According to DFT (r2SCAN), interstitial C at the coincidence interface of Si-terminated CoSi2(111) with N-terminated WC-type TaN(0001) (one solute atom per 0.86 nm², matched at 7:12 surface cells, rotated by 10.9°, TaN strained by -2.2% and -2.2%) (remark: this method missed its lab check; an idealized interface, with no sites tried inside the TaN; a lower structure may exist; the clean interface may be only metastable; a lower, rearranged form isn't counted; the conductor would break within itself first; the fracture surfaces are metastable) has a Rice-Wang strengthening energy per solute atom (positive = strengthening, negative = embrittling), solute remaining on the CoSi2 surface of 1.80 eV and a ΔW_sep/A, solute on the CoSi2 fracture surface of 0.34 J m⁻².
At the LAK on r2SCAN geometries level, an O atom (bonded to 3 In and 1 Zn; 3.13 Å from the defect) at an O vacancy (charge 0; the missing O was bonded to 2 In and 2 Zn; nearest metals Zn at 1.5 Å, Zn at 1.9 Å, In at 1.9 Å, In at 2.4 Å and Ga at 3.5 Å) in a-InGaZnO4 model prepared by cooling at 270 K/ps (remark: such values missed their lab check; a learned potential made the glass) shows a C_Q (e²qQ/h) of ¹⁷O of -2.28 MHz.
According to scalar-relativistic ωB97M-V, an isolated pair of neutral Al and Pb atoms (lowest electronic state found, classical scattering by the repulsive part of the potential, by centre-of-mass energy) (remark: not checked against measurements) has a diffusion cross section at 100 eV of 4.19 Å², a diffusion cross section at 300 eV of 2.57 Å², a diffusion cross section at 1000 eV of 1.34 Å² and a diffusion cross section at 3000 eV of 0.668 Å².
At the HSE06 ΔSCF level, an O atom (bonded to 1 C at 1.41 Å and 1 Si at 1.61 Å with an angle of 115°; 0.7 Å into the amorphous SiO2 from the interface) in a stack of SiO2 on diamond(111) (remark: atoms' shifts narrowly missed their lab check; one small model of the interface) shows a ΔBE(O 1s) vs. the amorphous SiO2 interior mean of -1.39 eV.
At the RPBE//rev-vdW-DF2 level, cyclo[CH(CH3)CH2CH2CH2CH2]_ads → cyclo[C(CH3)CH2CH2CH2CH2]_ads + H_ads at the platinum (111) surface (remark: not checked against measurements) shows a surface reaction energy ΔE, each adsorbate in its own cell of 0.44 eV.
According to HSE06-D3(BJ)//r2SCAN+rVV10 with a ωB97M-V cluster correction, the etch step (*Si)2(*SiF)Si• + HBr(g) → (*Si)2(*SiF)SiBr + H(g) (the dangling bond taking Br from HBr) on Si(100)-(2×1), with one F on each dimer atom (1.18 nm² cell) (remark: r2SCAN+rVV10 missed its lab check on barriers; semilocal DFT tends to lower or remove radicals' barriers) has an activation energy from the adsorbed state of 0.84 eV, an apparent activation barrier relative to the separated reactants of 0.53 eV, a transition-state energy relative to the adsorbed products of 0.26 eV and a largest cumulative energy rise from any state to a later one on the reaction and desorption pathway of 0.84 eV.
According to r2SCAN+rVV10, an unsupported 10-cation-layer ZrO2 (100) slab cleaved from the tetragonal P42/nmc phase (bare slab, Miller indices for a 3.6 × 3.6 × 5.2 Å cell) (remark: not checked against measurements; it may have no barrier to the lower form; only metastable) has an average bond length d_avg of surface O coordinated to 2 metal atoms of 2.06 angstrom, an average q_Bader of surface O bound to 2 cations of -1.26 e, an average bond length d_avg of surface O coordinated to 3 metal atoms of 2.17 angstrom and an average q_Bader of surface O bound to 3 cations of -1.31 e.
At the rev-vdW-DF2 level, the reaction CH3CCH(a) → CH3CC(a) + H(a) on IrSi(011), Si termination, b < a < c axis convention shows a d(C–H) at the transition state for the bond being cleaved of 1.46 angstrom, a TS imaginary mode frequency with a frozen slab (absolute value) of 747 cm⁻¹, a q_ads(TS), net Bader charge of -1.51 e and a ZPE(TS) − ZPE(reactant state) of -0.14 eV.
At the PBEsol on r2SCAN+rVV10 geometries level, Zr-substituted perovskite SrTiO3 (1 Zr on Ti sites per 4 formula units) (film orientation: (001), biaxial strain: -3%, SG: P4, axes: pseudocubic, a ≤ b) (remark: not checked against measurements; for one orientation of the dopants) shows an average BEC of Sr along a of 2.47 e, an average Born dynamical charge of Sr along b of 2.47 e, an average Born effective charge of Sr along the c axis of 2.67 e, an average BEC of Zr along a of 6.51 e, an average Born dynamical charge of Zr along b of 6.51 e and an average Born effective charge of Zr along the c axis of 6.17 e.
According to PBE0-D3(BJ)//ωB97X-D3(BJ), the ligand-exchange pathway from TiI4 + Zn(C2H5)2 to Ti(C2H5)I3 + Zn(C2H5)I in the gas phase (remark: not checked against measurements) has a ΔHr(T = 298 K) of -37.4 kJ/mol.
According to DFT (r2SCAN), the intrinsic stacking fault (ISF) on (111) in cubic AlSb [F-43m] (p-type, carrier concentration 2×10²⁰ cm⁻³) has a dilatation normal to the fault plane of 0.05 angstrom.
According to HSE06-D3(BJ)//r2SCAN+rVV10, the reaction Ru(dmbd)(CO)3 → Ru(dmbd)(CO)2* + CO (Ru(dmbd)(CO)3 = tricarbonyl(2,3-dimethylbutadiene)ruthenium) on amorphous Al2O3 with 7.2×10¹⁴ OH/cm² (supercell area of 1.11 nm²) (remark: not checked against measurements; one patch of a glass that a learned potential made; the slab has a lower form) has a reaction energy before product desorption, relative to the separated reactants of 0.04 eV, a reaction energy including product desorption, relative to the separated reactants of 0.23 eV and a reaction energy for desorption of the gaseous product of 0.19 eV.